[r²SCAN] NiRhPdAl (F-43m): Ni 3d PDOS per atom integrated over occupied states = 8.7, mean energy of the filled nickel 3d states measured from the Fermi level = -1.78 eV, Rh 4d PDOS per atom integrated over occupied states = 8.5, mean energy of the filled rhodium 4d states measured from the Fermi level = -2.64 eV, Pd 4d PDOS per atom integrated over occupied states = 9.3, mean energy of the filled palladium 4d states measured from the Fermi level = -3.68 eV
[r²SCAN+rVV10] La4AsSe3 (Pm-3m): La 5d PDOS per atom integrated over occupied states = 2.1, La 4f PDOS per atom integrated over occupied states = 0.2, mean energy of the filled lanthanum 4f states measured from the Fermi level = -2.29 eV, As 4s PDOS per atom integrated over occupied states = 1.5, mean energy of the filled arsenic 4s states measured from the Fermi level = -10.65 eV, As 4p PDOS per atom integrated over occupied states = 3.8
[r²SCAN] Cu2(PO4)F (C2/c): F 2p PDOS per atom integrated over occupied states = 5.7, centroid of the occupied F 2p PDOS (E_VBM = 0) = -3.95 eV
[r²SCAN] YTi6Sn4 (R-3m): Y 4d PDOS per atom integrated over occupied states = 2.3, mean energy of the filled yttrium 4d states measured from the Fermi level = -2.12 eV, Ti 3d PDOS per atom integrated over occupied states = 2.9, mean energy of the filled titanium 3d states measured from the Fermi level = -1.50 eV, Sn 5s PDOS per atom integrated over occupied states = 1.4, mean energy of the filled tin 5s states measured from the Fermi level = -7.95 eV
[r²SCAN] VCoGa5 (P4/mmm): Ga 4p PDOS per atom integrated over occupied states = 2.2, mean energy of the filled gallium 4p states measured from the Fermi level = -4.47 eV
[r²SCAN] Sm2Ru3Si5 (P4/mnc): Sm 5d PDOS per atom integrated over occupied states = 2.4, mean energy of the filled samarium 5d states measured from the Fermi level = -2.80 eV, Ru 4d PDOS per atom integrated over occupied states = 7.5, mean energy of the filled ruthenium 4d states measured from the Fermi level = -2.84 eV, Si 3p PDOS per atom integrated over occupied states = 2.7, mean energy of the filled silicon 3p states measured from the Fermi level = -3.81 eV
[r²SCAN+U] K4NaNi3F12 (Im-3m): K 3p PDOS per atom integrated over occupied states = 6.0, mean energy of the filled potassium 3p states measured from the Fermi level = -10.89 eV, Ni 3d PDOS per atom integrated over occupied states = 8.0, mean energy of the filled nickel 3d states measured from the Fermi level = -2.60 eV, F 2p PDOS per atom integrated over occupied states = 5.7, mean energy of the filled fluorine 2p states measured from the Fermi level = -2.94 eV
[r²SCAN] TlCoMnSe3 (P21/m): Tl 6s PDOS per atom integrated over occupied states = 1.9, mean energy of the filled thallium 6s states measured from the Fermi level = -5.22 eV, Tl 6p PDOS per atom integrated over occupied states = 1.0, Co 3d PDOS per atom integrated over occupied states = 7.5, mean energy of the filled cobalt 3d states measured from the Fermi level = -2.63 eV, Mn 3d PDOS per atom integrated over occupied states = 5.3